Calculated properties

* MgNiIn4 (I4/mcm): r2SCAN Ni 3d electron count per atom (filled states) 8.9, normalized first moment of the occupied Ni 3d projected density of states about E_F -1.73 eV, In 5s electron count per atom (filled states) 1.2, normalized first moment of the occupied In 5s projected density of states about E_F -5.23 eV, In 5p electron count per atom (filled states) 2.2, normalized first moment of the occupied In 5p projected density of states about E_F -3.26 eV
* ScCoRuSi2 (I-4m2): r2SCAN Sc 3d electron count per atom (filled states) 1.8, normalized first moment of the occupied Sc 3d projected density of states about E_F -2.18 eV, Co 3d electron count per atom (filled states) 8.0, normalized first moment of the occupied Co 3d projected density of states about E_F -1.74 eV, Ru 4d electron count per atom (filled states) 7.6, normalized first moment of the occupied Ru 4d projected density of states about E_F -2.92 eV
* CuPdTe4 (P2/m): r2SCAN+rVV10 Te 5p electron count per atom (filled states) 4.2, normalized first moment of the occupied Te 5p projected density of states about E_F -3.30 eV
* Ba2Mg12Ge7 (P-3): r2SCAN Ba 5p electron count per atom (filled states) 6.0, occupied Ba 5p band center relative to the valence band maximum -14.07 eV, Ge 4s electron count per atom (filled states) 1.7, occupied Ge 4s band center relative to the valence band maximum -8.52 eV, Ge 4p electron count per atom (filled states) 4.5, occupied Ge 4p band center relative to the valence band maximum -2.32 eV
* Tl2CaTa2O7 (C2/m): r2SCAN+rVV10 Tl 6s electron count per atom (filled states) 1.8, occupied Tl 6s band center relative to the valence band maximum -3.43 eV, Tl 6p electron count per atom (filled states) 0.6, occupied Tl 6p band center relative to the valence band maximum -3.55 eV, Ta 5d electron count per atom (filled states) 2.4, occupied Ta 5d band center relative to the valence band maximum -4.53 eV
* TlMo6S8 (R-3): r2SCAN Tl 6s electron count per atom (filled states) 1.9, normalized first moment of the occupied Tl 6s projected density of states about E_F -4.48 eV, Tl 6p electron count per atom (filled states) 1.0, Mo 4d electron count per atom (filled states) 5.1, normalized first moment of the occupied Mo 4d projected density of states about E_F -2.69 eV, S 3p electron count per atom (filled states) 4.4
* CaNiO(AsO4) (P212121): r2SCAN+U Ni 3d electron count per atom (filled states) 8.0, occupied Ni 3d band center relative to the valence band maximum -3.62 eV, As 4s electron count per atom (filled states) 0.5, occupied As 4s band center relative to the valence band maximum -9.49 eV, As 4p electron count per atom (filled states) 1.2, occupied As 4p band center relative to the valence band maximum -5.76 eV
* RbLiSnS2 (C2/m): r2SCAN+rVV10 Rb 4p electron count per atom (filled states) 6.0, occupied Rb 4p band center relative to the valence band maximum -10.94 eV, Sn 5s electron count per atom (filled states) 1.7, occupied Sn 5s band center relative to the valence band maximum -5.60 eV, Sn 5p electron count per atom (filled states) 2.0, S 3p electron count per atom (filled states) 5.0
* Sc6Ni2N (P2_1/c): r2SCAN Sc 3d electron count per atom (filled states) 1.8, normalized first moment of the occupied Sc 3d projected density of states about E_F -1.58 eV, Ni 3d electron count per atom (filled states) 8.8, normalized first moment of the occupied Ni 3d projected density of states about E_F -2.12 eV, N 2p electron count per atom (filled states) 4.3, normalized first moment of the occupied N 2p projected density of states about E_F -4.26 eV
* Rb2AgAsCl6 (Fm-3m): r2SCAN+rVV10 As 4p electron count per atom (filled states) 2.2, Cl 3p electron count per atom (filled states) 5.5, occupied Cl 3p band center relative to the valence band maximum -3.23 eV
* ordered Y2Sn0.75Ge0.25Te (R-3m): r2SCAN+rVV10 Ge 4s electron count per atom (filled states) 1.4, normalized first moment of the occupied Ge 4s projected density of states about E_F -7.89 eV, Ge 4p electron count per atom (filled states) 3.3, normalized first moment of the occupied Ge 4p projected density of states about E_F -1.46 eV, Te 5s electron count per atom (filled states) 1.7, normalized first moment of the occupied Te 5s projected density of states about E_F -11.96 eV
* Cu2HgI3Br (Cm): r2SCAN+rVV10 Br 4p electron count per atom (filled states) 5.6, occupied Br 4p band center relative to the valence band maximum -3.64 eV
* K3TbDy2O6 (C2/m): r2SCAN K 3p electron count per atom (filled states) 6.0, occupied K 3p band center relative to the valence band maximum -12.20 eV, Tb 5d electron count per atom (filled states) 1.3, occupied Tb 5d band center relative to the valence band maximum -1.62 eV, Dy 5d electron count per atom (filled states) 1.3, occupied Dy 5d band center relative to the valence band maximum -1.61 eV
* HfFeGe (P-62m): r2SCAN Ge 4p electron count per atom (filled states) 3.2, normalized first moment of the occupied Ge 4p projected density of states about E_F -3.58 eV
* Fe6Pd12N (R-3m): r2SCAN Fe 3d electron count per atom (filled states) 6.4, normalized first moment of the occupied Fe 3d projected density of states about E_F -3.80 eV, Pd 4d electron count per atom (filled states) 9.3, normalized first moment of the occupied Pd 4d projected density of states about E_F -3.03 eV, N 2p electron count per atom (filled states) 4.5, normalized first moment of the occupied N 2p projected density of states about E_F -5.35 eV
* Cs4Th3PuS8 (R-3m): r2SCAN+rVV10 Pu 5f electron count per atom (filled states) 5.6, normalized first moment of the occupied Pu 5f projected density of states about E_F -0.76 eV, S 3p electron count per atom (filled states) 4.7, normalized first moment of the occupied S 3p projected density of states about E_F -4.26 eV
* KSnAsTe3 (P2_1/m): r2SCAN+rVV10 K 3p electron count per atom (filled states) 6.0, occupied K 3p band center relative to the valence band maximum -15.12 eV, Sn 5s electron count per atom (filled states) 1.6, occupied Sn 5s band center relative to the valence band maximum -6.90 eV, Sn 5p electron count per atom (filled states) 2.3, occupied Sn 5p band center relative to the valence band maximum -3.85 eV
* C10H15ClCuN2O2S (P-1): r2SCAN+rVV10 Cl 3p electron count per atom (filled states) 5.7, occupied Cl 3p band center relative to the valence band maximum -2.16 eV
* La6CuSb2 (P-62m): r2SCAN+rVV10 Sb 5s electron count per atom (filled states) 1.5, normalized first moment of the occupied Sb 5s projected density of states about E_F -9.31 eV, Sb 5p electron count per atom (filled states) 3.6, normalized first moment of the occupied Sb 5p projected density of states about E_F -2.64 eV
* Ti2NiGa (P4/mmm): r2SCAN Ga 4p electron count per atom (filled states) 2.5, normalized first moment of the occupied Ga 4p projected density of states about E_F -3.31 eV
* LaIr2Ga3 (Cmcm): r2SCAN La 5d electron count per atom (filled states) 2.1, normalized first moment of the occupied La 5d projected density of states about E_F -2.64 eV, La 4f electron count per atom (filled states) 0.2, normalized first moment of the occupied La 4f projected density of states about E_F -1.81 eV, Ir 5d electron count per atom (filled states) 8.0, normalized first moment of the occupied Ir 5d projected density of states about E_F -2.97 eV
* Ra2Cu(PO4)2 (C2/m): r2SCAN+U Cu 3d electron count per atom (filled states) 9.2, occupied Cu 3d band center relative to the valence band maximum -3.34 eV, P 3p electron count per atom (filled states) 1.1, occupied P 3p band center relative to the valence band maximum -4.69 eV, O 2p electron count per atom (filled states) 5.1, occupied O 2p band center relative to the valence band maximum -2.54 eV
* C9H7I2Mo (P-1): r2SCAN+rVV10 Mo 4d electron count per atom (filled states) 5.1, occupied Mo 4d band center relative to the valence band maximum -2.34 eV, C 2p electron count per atom (filled states) 3.0, H 1s electron count per atom (filled states) 0.7, occupied H 1s band center relative to the valence band maximum -7.25 eV, I 5p electron count per atom (filled states) 5.2
* Rb3H6TeO6Cl3 (R-3c): r2SCAN Te 5p electron count per atom (filled states) 1.4, occupied Te 5p band center relative to the valence band maximum -6.00 eV, Cl 3p electron count per atom (filled states) 5.7, occupied Cl 3p band center relative to the valence band maximum -0.24 eV, O 2p electron count per atom (filled states) 5.0, occupied O 2p band center relative to the valence band maximum -2.77 eV
* Ba2ZnZrTe5 (Cmc21): r2SCAN+rVV10 Ba 5p electron count per atom (filled states) 6.0, occupied Ba 5p band center relative to the valence band maximum -13.11 eV, Zn 3d electron count per atom (filled states) 10, occupied Zn 3d band center relative to the valence band maximum -6.85 eV, Zr 4d electron count per atom (filled states) 2.7, Te 5s electron count per atom (filled states) 1.8
* SrRhPdBi2 (P21/m): r2SCAN+rVV10 Rh 4d electron count per atom (filled states) 8.6, normalized first moment of the occupied Rh 4d projected density of states about E_F -2.19 eV, Pd 4d electron count per atom (filled states) 9.4, normalized first moment of the occupied Pd 4d projected density of states about E_F -3.12 eV, Bi 6s electron count per atom (filled states) 1.8, normalized first moment of the occupied Bi 6s projected density of states about E_F -11.38 eV
* BaAu2GeTe2S2 (C2): r2SCAN+rVV10 Ba 5p electron count per atom (filled states) 6.0, occupied Ba 5p band center relative to the valence band maximum -13.54 eV, Au 5d electron count per atom (filled states) 9.7, occupied Au 5d band center relative to the valence band maximum -3.54 eV, Ge 4s electron count per atom (filled states) 1.3, occupied Ge 4s band center relative to the valence band maximum -9.98 eV
* Ba2CuAu6In (C2/m): r2SCAN Ba 5p electron count per atom (filled states) 6.0, normalized first moment of the occupied Ba 5p projected density of states about E_F -14.18 eV, Cu 3d electron count per atom (filled states) 9.8, normalized first moment of the occupied Cu 3d projected density of states about E_F -2.68 eV, Au 5d electron count per atom (filled states) 9.8, normalized first moment of the occupied Au 5d projected density of states about E_F -4.50 eV
* MgAl (Pmma): r2SCAN Al 3p electron count per atom (filled states) 2.8, normalized first moment of the occupied Al 3p projected density of states about E_F -3.24 eV
* Sc2SbSe (Pmmn): r2SCAN Se 4p electron count per atom (filled states) 4.8, normalized first moment of the occupied Se 4p projected density of states about E_F -4.79 eV
* SrYAg (I4mm): r2SCAN Y 4d electron count per atom (filled states) 2.2, normalized first moment of the occupied Y 4d projected density of states about E_F -1.17 eV, Ag 4d electron count per atom (filled states) 9.8, normalized first moment of the occupied Ag 4d projected density of states about E_F -5.12 eV
* La3Mg4Rh4 (Immm): r2SCAN La 5d electron count per atom (filled states) 2.3, normalized first moment of the occupied La 5d projected density of states about E_F -2.32 eV, La 4f electron count per atom (filled states) 0.2, normalized first moment of the occupied La 4f projected density of states about E_F -1.69 eV, Rh 4d electron count per atom (filled states) 8.7, normalized first moment of the occupied Rh 4d projected density of states about E_F -2.12 eV